{"formula": "AuPd₂Te₆(101̄0)", "sg": "P3̄1m, #162", "case": "12.3 Å thick film", "xc": "DFT (r2SCAN)", "average nearest-neighbor distance [Å]": 2.647, "slab thickness d between the centres of the outermost atoms [Å]": 10.22, "shortest nearest-neighbor distance [Å]": 2.608}
{"formula": "RhPdAs", "case": "(10-10) film, about 11 Å thick (on the ordered crystal's own axes), with Ni for the outermost Pd", "xc": "DFT-PBEsol", "average nearest-neighbor distance [Å]": 2.419, "thickness between the outermost atoms [Å]": 9.300, "minimum distance d_min from a substitution site to any atom in the rest of the slab [Å]": 2.315}
{"formula": "InCuAg₂Se₄(1 0 0)", "sg": "I4̄2m, #121", "case": "3.6 Å thick film", "xc": "DFT (r2SCAN)", "average nearest-neighbor distance [Å]": 2.414, "slab thickness d between the centres of the outermost atoms [Å]": 2.113, "shortest nearest-neighbor distance [Å]": 2.359}
{"formula": "PtZr₂Ge₂(1 0 0)", "sg": "C2/m, #12", "case": "8.9 Å thick film", "xc": "DFT (r2SCAN)", "average nearest-neighbor distance [Å]": 2.641, "slab thickness d between the centres of the outermost atoms [Å]": 7.984, "shortest nearest-neighbor distance [Å]": 2.491}
{"formula": "Ga₂ZnPdLa(1 0 0)", "sg": "I4̄m2, #119", "case": "4.3 Å thick film", "xc": "DFT (r2SCAN)", "average nearest-neighbor distance [Å]": 2.600, "slab thickness d between the centres of the outermost atoms [Å]": 2.833, "shortest nearest-neighbor distance [Å]": 2.491}
{"formula": "Al₃CoTi₄(0 1 0)", "sg": "Cm, #8", "case": "4.5 Å thick film", "xc": "DFT (r2SCAN)", "average nearest-neighbor distance [Å]": 2.545, "slab thickness d between the centres of the outermost atoms [Å]": 3.684, "shortest nearest-neighbor distance [Å]": 2.379}
{"formula": "RuRhPtAl3", "sg": "Amm2", "case": "(010) surface, 8.3 Å film", "xc": "DFT (r2SCAN)", "average nearest-neighbor distance [Å]": 2.554, "slab thickness d between the centres of the outermost atoms [Å]": 6.364, "shortest nearest-neighbor distance [Å]": 2.515}
{"formula": "BiSnTi₄N₂(112̄0)", "sg": "P6̄m2, #187", "case": "8.0 Å thick film", "xc": "DFT (r2SCAN)", "average nearest-neighbor distance [Å]": 2.244, "slab thickness d between the centres of the outermost atoms [Å]": 7.723, "shortest nearest-neighbor distance [Å]": 1.975}
{"formula": "FeCoZn", "case": "(110) film, about 10 Å thick, with Ir for the outermost Co", "xc": "DFT-PBEsol", "average nearest-neighbor distance [Å]": 2.409, "thickness between the outermost atoms [Å]": 8.896, "minimum distance d_min from a substitution site to any atom in the rest of the slab [Å]": 2.433}
{"formula": "TaPd3", "sg": "P21/m", "case": "(001) surface, 9.0 Å film", "xc": "DFT (r2SCAN)", "average nearest-neighbor distance [Å]": 2.653, "slab thickness d between the centres of the outermost atoms [Å]": 6.934, "shortest nearest-neighbor distance [Å]": 2.577}
{"formula": "FeMgF₄(0 0 1)", "sg": "C2/c, #15", "case": "3.6 Å thick film", "xc": "DFT (r2SCAN)", "average nearest-neighbor distance [Å]": 1.945, "slab thickness d between the centres of the outermost atoms [Å]": 2.470, "shortest nearest-neighbor distance [Å]": 1.916}
{"formula": "SnHgCa(101̄0)", "sg": "P6₃mc, #186", "case": "16.6 Å thick film", "xc": "DFT (r2SCAN)", "average nearest-neighbor distance [Å]": 2.979, "slab thickness d between the centres of the outermost atoms [Å]": 15.71, "shortest nearest-neighbor distance [Å]": 2.856}
{"formula": "ordered Hf₀.₂₅Zr₀.₅Ti₀.₂₅S₂", "sg": "P2, #3", "case": "isolated sheet, 2 monolayers", "xc": "HSE06+D3", "average nearest-neighbor distance [Å]": 2.478, "thickness between the outermost atoms [Å]": 8.904, "average interlayer distance d [Å]": 5.987}
{"formula": "Pd2AgSn", "sg": "Fm-3m", "case": "(110) surface, 6.8 Å film", "xc": "DFT (r2SCAN)", "average nearest-neighbor distance [Å]": 2.739, "slab thickness d between the centres of the outermost atoms [Å]": 4.776, "shortest nearest-neighbor distance [Å]": 2.685}
{"formula": "Bi₃SbTe₂(0 1 0)", "sg": "C2/c, #15", "case": "20.9 Å thick film", "xc": "DFT-PBEsol", "average nearest-neighbor distance [Å]": 3.056, "slab thickness d between the centres of the outermost atoms [Å]": 18.96, "shortest nearest-neighbor distance [Å]": 2.993}
{"formula": "MnSi₂", "case": "(001) slab, approx. thickness 15 Å, Sn instead of the outermost Si", "xc": "DFT-PBEsol", "average nearest-neighbor distance [Å]": 2.457, "thickness between the outermost atoms [Å]": 14.68, "minimum distance d_min from a substitution site to any atom in the rest of the slab [Å]": 2.917}
{"formula": "GaSc₅N₆(0 1 0)", "sg": "C2/m, #12", "case": "9.4 Å thick film", "xc": "DFT (r2SCAN)", "average nearest-neighbor distance [Å]": 2.078, "slab thickness d between the centres of the outermost atoms [Å]": 7.750, "shortest nearest-neighbor distance [Å]": 1.968}
{"formula": "GaCuHf₄(1 0 1)", "sg": "P4/mcc, #124", "case": "8.1 Å thick film", "xc": "DFT (r2SCAN)", "average nearest-neighbor distance [Å]": 2.690, "slab thickness d between the centres of the outermost atoms [Å]": 6.578, "shortest nearest-neighbor distance [Å]": 2.492}
{"formula": "Hf2Si", "sg": "I4/mcm", "case": "(100) surface, 9.8 Å film", "xc": "DFT (r2SCAN)", "average nearest-neighbor distance [Å]": 2.690, "slab thickness d between the centres of the outermost atoms [Å]": 8.317, "shortest nearest-neighbor distance [Å]": 2.584}
{"formula": "InPtSr(0 0 1)", "sg": "P2₁3, #198", "case": "10.5 Å thick film", "xc": "DFT (r2SCAN)", "average nearest-neighbor distance [Å]": 2.757, "slab thickness d between the centres of the outermost atoms [Å]": 9.220, "shortest nearest-neighbor distance [Å]": 2.582}
{"formula": "CaInF6", "case": "(001) film, about 13 Å thick, with Cl for the outermost F", "xc": "DFT-PBEsol", "average nearest-neighbor distance [Å]": 2.123, "thickness between the outermost atoms [Å]": 13.71, "minimum distance d_min from a substitution site to any atom in the rest of the slab [Å]": 2.564}
{"formula": "MgBa₂S₂I₂(1 0 0)", "sg": "I4/mmm, #139", "case": "5.0 Å thick film", "xc": "hybrid DFT (HSE06)", "average nearest-neighbor distance [Å]": 2.936, "slab thickness d between the centres of the outermost atoms [Å]": 3.938, "shortest nearest-neighbor distance [Å]": 2.441}
{"formula": "InRuI₆", "sg": "C2, #5", "case": "isolated sheet, 1-layer-thick film", "xc": "rev-vdW-DF2", "average nearest-neighbor distance [Å]": 2.729, "thickness between the outermost atoms [Å]": 3.180, "unit-cell parameter a [Å]": 7.128}
{"formula": "SrSnS2", "sg": "Pmn21", "case": "(100) surface, 10.4 Å film", "xc": "DFT-PBEsol", "average nearest-neighbor distance [Å]": 2.716, "slab thickness d between the centres of the outermost atoms [Å]": 8.209, "shortest nearest-neighbor distance [Å]": 2.450}
{"formula": "Nb₂TaGe₆(0 0 1)", "sg": "C222, #21", "case": "6.7 Å thick film", "xc": "DFT (r2SCAN)", "average nearest-neighbor distance [Å]": 2.658, "slab thickness d between the centres of the outermost atoms [Å]": 4.773, "shortest nearest-neighbor distance [Å]": 2.589}
{"formula": "Sn₆CuAu₅(112̄0)", "sg": "P3̄1m, #162", "case": "3.7 Å thick film", "xc": "DFT (r2SCAN)", "average nearest-neighbor distance [Å]": 2.716, "slab thickness d between the centres of the outermost atoms [Å]": 2.703, "shortest nearest-neighbor distance [Å]": 2.658}
{"formula": "Ca2Ga3Al", "sg": "Cm", "case": "(010) surface, 4.5 Å film", "xc": "DFT (r2SCAN)", "average nearest-neighbor distance [Å]": 2.793, "slab thickness d between the centres of the outermost atoms [Å]": 2.703, "shortest nearest-neighbor distance [Å]": 2.589}
{"formula": "Al₂NiRu₂Nb(0 1 0)", "sg": "Amm2, #38", "case": "8.4 Å thick film", "xc": "DFT (r2SCAN)", "average nearest-neighbor distance [Å]": 2.545, "slab thickness d between the centres of the outermost atoms [Å]": 6.473, "shortest nearest-neighbor distance [Å]": 2.475}
{"formula": "CoIr₃Ru", "case": "(001) slab, slab thickness of about 10 Å, indexed in the ordered cell, Ir atoms nearest the surface replaced with Cu", "xc": "DFT-PBEsol", "average nearest-neighbor distance [Å]": 2.561, "thickness between the outermost atoms [Å]": 8.065, "minimum distance d_min from a substitution site to any atom in the rest of the slab [Å]": 2.599}
{"formula": "PtCo₂Rh(1 0 0)", "sg": "I4̄m2, #119", "case": "5.5 Å thick film", "xc": "DFT (r2SCAN)", "average nearest-neighbor distance [Å]": 2.575, "slab thickness d between the centres of the outermost atoms [Å]": 3.757, "shortest nearest-neighbor distance [Å]": 2.557}
{"formula": "Zn₂CuIrBa₄(112̄0)", "sg": "P6̄m2, #187", "case": "6.6 Å thick film", "xc": "DFT (r2SCAN)", "average nearest-neighbor distance [Å]": 2.824, "slab thickness d between the centres of the outermost atoms [Å]": 4.709, "shortest nearest-neighbor distance [Å]": 2.416}
{"formula": "Zn₃Mg₆Sr₂(101̄0)", "sg": "P6̄2m, #189", "case": "7.4 Å thick film", "xc": "DFT (r2SCAN)", "average nearest-neighbor distance [Å]": 2.858, "slab thickness d between the centres of the outermost atoms [Å]": 5.368, "shortest nearest-neighbor distance [Å]": 2.679}